First-principles data

HISS run on Al₃Ga₂O₈(100) (space group C2/m), 13.5 Å film (remark: doubtful: it includes the strain energy of another functional's geometry) finished: surface energy = 1.16 J/m²
r2SCAN+SOC run on Zn₄Th(100) (space group I4/mmm), 4.2 Å film finished: surface energy = 1.34 J/m²
PBEsol+SOC run on NiMoSrP₂(100) (space group I4̄m2), 3.9 Å film finished: surface energy = 1.41 J/m²
PBEsol run on ZnNaKSe₂(001) (space group C2/c), 5.4 Å film finished: surface energy = 0.28 J/m²
WC run on InHgCuTe₃(010) (space group Cm), 11.1 Å film (remark: doubtful: it includes the strain energy of another functional's geometry) finished: surface energy = 0.29 J/m²
HISS+SOC run on TaWVC₃(112̄0) (space group P3m1), 4.6 Å film (remark: doubtful: it includes the strain energy of another functional's geometry) finished: surface energy = 3.25 J/m²
SevenNet-0 (machine-learned potential) run on Cu₂Co₅(100) (space group Immm), 6.2 Å film finished: surface energy = 2.21 J/m²
HISS run on GdPd2Si (space group Pnma), (100) surface, 11.0 Å film (remark: doubtful: it includes the strain energy of another functional's geometry) finished: surface energy = 1.68 J/m²
HSE06 run on SnGa₃Pd(010) (space group P2₁/m), 3.9 Å film (remark: doubtful: it includes the strain energy of another functional's geometry) finished: surface energy = 0.64 J/m²
HSE06 run on W₄Ta₃(001) (space group I4/mmm), 11.3 Å film (remark: doubtful: it includes the strain energy of another functional's geometry) finished: surface energy = 3.46 J/m²
r2SCAN run on Al₂MgBa₂As₄(010) (space group C2/m), 8.1 Å film finished: surface energy = 0.86 J/m²
PBEsol run on CuMgSb(101̄0) (space group P6₃mc), 11.2 Å film finished: surface energy = 0.99 J/m²
PBEsol run on AlRh₂Mo(110) (space group P4/mmm), 9.9 Å film finished: surface energy = 2.75 J/m²
PET-OMat-S (machine-learned potential) run on AlB2-type TaB₂(112̄0), 7.7 Å film finished: surface energy = 2.49 J/m²
SevenNet-0 (machine-learned potential) run on Ag₂Ca₃F₈(100) (space group P2/m), 13.3 Å film finished: surface energy = 0.24 J/m²
PBEsol run on NbTiZr₂N₄(110) (space group P4mm), 6.7 Å film finished: surface energy = 1.48 J/m²
r2SCAN+D3(BJ) run on CdK₂Cl₄(100) (space group C2/m), 17.2 Å film finished: surface energy = 0.31 J/m²
LDA run on Ni4Zn3Ge (space group I4/mmm), (100) surface, 5.7 Å film (remark: doubtful: it includes the strain energy of another functional's geometry) finished: surface energy = 2.23 J/m²
rMS-RPBEl run on Sn₂Al₃CoY₃(101̄0) (space group P6̄2m), 12.4 Å film (remark: doubtful: it includes the strain energy of another functional's geometry) finished: surface energy = 1.02 J/m²
r2SCAN+SOC run on Pt2ZnGe2 (space group P-3m1), (11-20) surface, 8.6 Å film finished: surface energy = 0.78 J/m²
SevenNet-l3i5 (machine-learned potential) run on ZnNi₂Co(101̄0) (space group R3̄m), 5.1 Å film finished: surface energy = 1.79 J/m²
r2SCAN run on ScMnSi (space group P4/nmm), (100) surface, 9.4 Å film (remark: doubtful: it includes the strain energy of another functional's geometry) finished: surface energy = 1.94 J/m²
r2SCAN run on BaBF₅(100) (space group Pmn2₁), 9.9 Å film finished: surface energy = 0.40 J/m²
r2SCAN+rVV10 run on Ru₃WTi₄(110) (space group P4/mmm), 6.5 Å film finished: surface energy = 3.15 J/m²
r2SCAN run on MoTi₃(110) (space group Imma), 4.5 Å film (remark: doubtful: it includes the strain energy of another functional's geometry) finished: surface energy = 2.07 J/m²
MACE-MPA-0 (machine-learned potential) run on Co₃Fe₃Mn(112̄0) (space group R3m), 6.1 Å film finished: surface energy = 2.53 J/m²
PBEsol run on Al₅Ta₄(100) (space group I4/mmm), 8.8 Å film finished: surface energy = 2.09 J/m²
HSE06 run on Ba2In2O5 (space group C2/m), (001) surface, 5.9 Å film finished: surface energy = 1.15 J/m²
PBEsol run on Zr3Rh2AuAl3 (space group P-62m), (10-10) surface, 6.3 Å film finished: surface energy = 2.18 J/m²
SevenNet-l3i5 (machine-learned potential) run on La2C2O (space group C2/c), (010) surface, 6.4 Å film finished: surface energy = 0.65 J/m²
PBEsol run on MoW₄Ta₂(010) (space group Cm), 11.2 Å film finished: surface energy = 3.35 J/m²
r2SCAN run on Ru₅Ta₂As(100) (space group Pbam), 8.1 Å film finished: surface energy = 2.73 J/m²